Simulation summary

formula, space group, system, functional, remark, co-adsorption energy of neighbouring H₂ fragments from a machine-learning interatomic potential at its own optimised geometries [eV]
Co2 Ir3, R3̄m, (0001) facet, "PET-MAD, on structures that it relaxed and DFT didn't", "on (0001), next to Ir", -0.72
Cu1 Ge1 Hf1, I4/mmm, (112) facet, "PET-MAD, on structures that it relaxed and DFT didn't", "on (112), next to Cu, Ge and Hf", -0.37
α-molybdenum disilicide, -, (110) facet, "PET-MAD, on structures that it relaxed and DFT didn't", "on (110), next to Mo and Si", -0.52
Co3 Ga16 Gd4, P4/mmm, (001) facet, "PET-MAD, on structures that it relaxed and DFT didn't", "on the CoGa4 side of (001), next to Co", -0.59